Simulation summary

An Ir dopant on an Al site (Ir_Al) in corundum (aluminium oxide) (charge -3, spin 1/2, about C1 symmetry, nucleus: O with 3 Al at 1.78 to 1.88 Å, 2.55 Å from the atom with the most spin) was studied in HSE (remark: this charge is never the stable one), where its a_iso(¹⁷O) equals -16.0 MHz, its electron–nuclear dipolar coupling constant T for ¹⁷O (A∥ = A_iso + 2T) equals -3.25 MHz, its CQ(¹⁷O) equals 2.80 MHz, its electric field gradient asymmetry parameter equals 0.78, its integrated spin magnetization in the atom's Voronoi volume equals 0.024 electrons and its s contribution to the site's PAW-sphere spin magnetisation equals 0.002 electrons. Si on Zr's site next to Si on Zr's site in monoclinic ZrO2 (space group P21/c) (charge +1, spin 1/2, about C1 symmetry, nucleus: O with 2 Si at 1.66 to 1.88 Å and 1 Zr at 2.37 Å, 4.26 Å from the atom with the most spin) was studied in r2SCAN on HSE06 geometries (remark: in a test radical the isotropic part was over 25% off the all-electron value), where its a_iso(¹⁷O) equals -3.92 MHz and its electron–nuclear dipolar coupling constant T for ¹⁷O (A∥ = A_iso + 2T) equals -4.80 MHz.